KCu2S2 (space group I4/mmm) was studied in DFT-r2SCAN, where its magnetization M equals 0.00 μB per atom.